Calculated properties

A Zn atom (bonded to 4 O; 3.57 Å from the defect) at an O vacancy (charge 0; the missing O was bonded to 1 In, 1 Ga and 2 Zn; nearest metals Zn at 1.6 Å, In at 1.9 Å, Zn at 2.3 Å, Ga at 2.5 Å and Zn at 3.2 Å) in amorphous In-Ga-Zn oxide (In:Ga:Zn = 1:1:2) was studied in r²SCAN (remark: not checked against measurements; a learned potential made the glass; it may ionize in a larger cell; includes a lasting rearrangement of the glass; with the core hole its sign may differ), where its initial-state Zn 1s core-level binding energy shift relative to the Zn average in the defect-free film equals -0.62 eV and its initial-state zinc 1s core-electron binding energy minus that of the same atom without the defect equals -0.08 eV.
the reaction MnO<sub>3</sub>Cl(g) → MnO<sub>2</sub>Cl(g) + O(g) was studied in CCSD(T)//ωB97X-D3(BJ) (remark: not checked against measurements; some of this molecule's thresholds have a large triples correction; a ground state's spin is unsure; spin-contaminated), where its dissociation energy at 0 K equals 3.75 eV.
An In atom (bonded to 4 O; to 5 O without the defect; 2.40 Å from the defect) at an O vacancy (charge 0; the missing O was bonded to 2 In and 2 Zn; nearest metals In at 1.7 Å, Zn at 2.2 Å, In at 2.4 Å, Zn at 2.6 Å and Zn at 3.3 Å) in amorphous In-Zn-O with In:Zn = 2:1 was studied in LAK on r²SCAN geometries (remark: such values missed their lab check, which had only other elements; a learned potential made the glass), where its ¹¹⁵In NMR quadrupolar coupling parameter C_Q equals 254 MHz.
CH<sub>3</sub>I* → CH<sub>3</sub>* + I* on Co/Si-terminated CoSi(100) was studied in harmonic transition-state theory on rev-vdW-DF2 (remark: this method missed its lab check on barriers), where its log10(k<sub>f</sub>/s⁻¹) at 200 °C equals 7.4, its log10(k<sub>f</sub>/s⁻¹) at 300 °C equals 8.2, its log10(k<sub>f</sub>/s⁻¹) at 400 °C equals 8.8, its log10(k<sub>rev</sub>/s⁻¹) at 300 °C, per site at unit coverages equals -0.3 and its log10 of the reaction probability per incident gas molecule at 300 °C equals 0.0.
Within HSE06 on r²SCAN geometries, a Ga atom (bonded to 5 O; 3.59 Å from the defect) at an O vacancy (charge +2; the missing O was bonded to 1 In, 1 Ga and 1 Zn; nearest metals Zn at 2.0 Å, Ga at 2.5 Å, In at 2.5 Å, Zn at 3.2 Å and Ga at 3.6 Å) in amorphous In-Ga-Zn-O (In:Ga:Zn = 4:2:3) (remark: such values missed their lab check; a learned potential made the glass) is found to have a gallium-71 quadrupolar coupling C_Q of 20.3 MHz.
A Ga atom (bonded to 4 O at 1.83 to 1.99 Å) in amorphous In-Ga-Zn oxide (In:Ga:Zn = 1:3:6) (defect-free, quenched sample 3) was studied in r²SCAN with semicore states (remark: such values missed their lab check; a learned potential made the glass), where its gallium-71 quadrupolar coupling C_Q equals 25.9 MHz.
Mo(cyclo[CCHCHCHCHCH]) adsorbed on Mo(111) was studied in rev-vdW-DF2, where its d<sub>min</sub>(Mo_ads-Mo_surf) equals 2.51 angstrom, its closest C(ads)–Mo(surf) contact equals 2.16 angstrom, its longest C–C bond in the adsorbed species equals 1.46 angstrom and its longest Mo-C bond length in the adsorbate equals 2.50 angstrom.
the gas-phase reaction InH3(NCMe) → InH3 + MeCN (NCMe: acetonitrile) was studied in r²SCAN-D4//PBE0-D3(BJ) (remark: this method missed its lab check), where its bond-breaking enthalpy at 298 K equals 54.4 kJ/mol.